HSE gives N on the O site of o-Hf0.5Zr0.5O2 sandwiched between TiN(111) electrodes having 5.6 more O per nm² (1.5 Å from the terminating plane of the electrode at interface 1, local bonding 2 Hf + 3 Ti, density per area 6.3×10¹³ cm⁻²) (remark: one site in one model; run without spin) a number of Bader electrons that the electrode gains from the defect of -0.41 and a Bader charge of the N atom of -1.87 e. r²SCAN gives interstitial H in a stack of amorphous HfO2 and amorphous SiO2 between TiN(001) electrodes with 1.7 more O per nm² (2.3 Å from the electrode's outer plane at interface 2 (with the amorphous SiO2), 8.6×10¹³ per cm²) (remark: one site in one model) a number of Bader electrons that the electrode gains from the defect of 0.45, a length of the H atom's shortest bond, to O of 0.990 Å and a Bader charge of the H atom of 0.65 e. GGA-PBEsol predicts that substitutional La at the Hf site in an amorphous HfO2 stack between Ti3AlC(001) electrodes (2.7 Å from the terminating plane of the electrode at interface 1, local bonding 1 Al + 5 O, density per area 7.2×10¹³ cm⁻²) (remark: one site in one model) has a number of Bader electrons that the electrode gains from the defect of -0.12 and a Bader charge of the La atom of 1.90 e. GGA-PBEsol predicts that N_i in an a-SiO2 stack between TaN(001) electrodes with 4.0 O/nm² in excess (N = 8.0×10¹³ cm⁻², 2.0 Å from the electrode's outermost plane at interface 1) (remark: one site in one model) has a number of Bader electrons that the electrode gains from the defect of -1.10 and a Bader charge of the N atom of -1.55 e. HSE gives La on Si's site in a stack of amorphous SiO2 between TiN(001) electrodes with 1.7 more O per nm² (9.8 Å from the electrode's outer plane at interface 2, in the amorphous SiO2, at a site bonded to 4 O, 8.6×10¹³ per cm²) (remark: one site in one model; includes another atom's leaving its site) a number of Bader electrons that the electrode gains from the defect of -0.48, a length of the La atom's shortest bond, to O of 2.15 Å and a Bader charge of the La atom of 2.24 e. HSE gives V_O in the a-HfO2/W(110) stack (two W(110) electrodes, O excess of 6.2 nm⁻²) (1.5 Å from the terminating plane of the electrode at interface 1, local bonding 1 Hf + 2 W, density per area 8.8×10¹³ cm⁻²) (remark: one site in one model) a number of Bader electrons that the electrode gains from the defect of 0.98. GGA-PBEsol gives the Hf site occupied by Si in a stack of amorphous HfO2 between two TaN(001) contacts with an extra 4.8 O per nm² (3.0 Å from the terminating plane of the electrode at interface 1, local bonding 1 N + 6 O, density per area 8.0×10¹³ cm⁻²) (remark: one site in one model) a number of Bader electrons that the electrode gains from the defect of -0.07 and a Bader charge of the Si atom of 3.21 e. r²SCAN gives Al on Zr's site in a stack of orthorhombic Hf0.5Zr0.5O2 between W(001) electrodes with 6.0 more O per nm² (3.1 Å from the electrode's outer plane at interface 1, in the orthorhombic Hf0.5Zr0.5O2, at a site bonded to 7 O, 7.5×10¹³ per cm²) (remark: one site in one model) a number of Bader electrons that the electrode gains from the defect of -0.36, a length of the Al atom's shortest bond, to O of 1.81 Å and a Bader charge of the Al atom of 2.58 e. LAK predicts that V_O defect in a stack of m-HfO2(010) sandwiched between TiN(001) electrodes, with added O at an areal density of 3.7 nm⁻² (in m-HfO2, 4.3 Å from the outermost atomic plane of the electrode at interface 2, coordinated by 4 Hf, 9.4×10¹³ cm⁻²) (remark: one site in one model) has a number of Bader electrons that the electrode gains from the defect of 1.03. r²SCAN gives oxygen vacancy in a metal-insulator-metal structure with amorphous Al2O3 and W(110) electrodes (in the a-Al2O3 dielectric, 3.7 Å from the terminating plane of the electrode at interface 1, first shell of 3 Al, density per area 8.8×10¹³ cm⁻²) (remark: one site in one model; unstable Bader basins) a number of Bader electrons that the electrode gains from the defect of 0.08. HSE gives interstitial B in an Mo(110)-electroded amorphous SiO2 stack with an areal O excess of 1.8 nm⁻² (N = 8.9×10¹³ cm⁻², 1.7 Å from the electrode's outermost plane at interface 1) (remark: one site in one model) a number of Bader electrons that the electrode gains from the defect of 0.62 and a Bader charge of the B atom of 1.22 e. LAK predicts that H interstitial in a metal–insulator–metal stack of amorphous Al2O3 with Pt(111) electrodes (N = 9.9×10¹³ cm⁻², 1.1 Å from the electrode's outermost plane at interface 1) (remark: one site in one model; run without spin) has a number of Bader electrons that the electrode gains from the defect of -0.05 and a Bader charge of the H atom of -0.03 e. GGA-PBEsol gives Ru on Si's site in a stack of amorphous SiO2 between Ru(0001) electrodes with 1.1 more O per nm² (2.1 Å from the electrode's outer plane at interface 1, at a site bonded to 4 O, 10.5×10¹³ per cm²) (remark: one site in one model; includes another atom's leaving its site) a number of Bader electrons that the electrode gains from the defect of -0.84 and a Bader charge of the Ru atom of 0.79 e. LAK predicts that La doping on the Al site in an amorphous Al2O3 capacitor stack with Ru(0001) electrodes on both sides (2.8 Å from the terminating plane of the electrode at interface 1, local bonding 3 O + 2 Ru, density per area 10.5×10¹³ cm⁻²) (remark: one site in one model; the defect moves or rebonds away from this site; includes another atom's leaving its site) has a number of Bader electrons that the electrode gains from the defect of 0.05 and a Bader charge of the La atom of 2.05 e. r²SCAN gives Mo on Al's site in a stack of amorphous Al2O3 between Mo(110) electrodes with 6.2 more O per nm² (1.9 Å from the outer electrode plane, interface 1, nearest neighbours 5 O, 8.9×10¹³ per cm²) (remark: one site in one model; includes another atom's leaving its site) a number of Bader electrons that the electrode gains from the defect of -0.27, a length of the Mo atom's shortest bond, to O of 2.03 Å and a Bader charge of the Mo atom of 1.27 e. HSE predicts that Ru on Hf's site in a stack of amorphous HfO2 between Ru(0001) electrodes (2.1 Å from the terminating plane of the electrode at interface 1, local bonding 5 O + 3 Ru, density per area 10.5×10¹³ cm⁻²) (remark: one site in one model; includes another atom's leaving its site; includes a false magnetism of the electrode) has a number of Bader electrons that the electrode gains from the defect of -1.12 and a Bader charge of the Ru atom of 0.78 e. r²SCAN predicts that an extra H atom at an interstitial site in a stack of monoclinic HfO2(010) between Pt(111) electrodes (N = 9.4×10¹³ cm⁻², 1.7 Å from the electrode's outermost plane at interface 1) (remark: one site in one model) has a number of Bader electrons that the electrode gains from the defect of -0.26, a length of the H atom's shortest bond, to Pt of 1.59 Å and a Bader charge of the H atom of -0.28 e. LAK predicts that interstitial O in a heterostructure of monoclinic ZrO2(010) between TiN(001) electrodes (N = 9.2×10¹³ cm⁻², 2.1 Å from the electrode's outermost plane at interface 2) (remark: one site in one model; the defect moves or rebonds away from this site) has a number of Bader electrons that the electrode gains from the defect of -0.61 and a Bader charge of the O atom of -1.39 e. HSE predicts that an O vacancy in an Mo(110)–m-HfO2(010)–Mo(110) sandwich containing 5.6 surplus O atoms per nm² (1.9 Å from the terminating plane of the electrode at interface 1, local bonding 2 Hf + 1 Mo, density per area 9.4×10¹³ cm⁻²) (remark: one site in one model) has a number of Bader electrons that the electrode gains from the defect of 0.83.